[PBEsol] Ra (Im-3m), (110) surface, 14.3 Å film: specific surface energy = 0.31 J/m²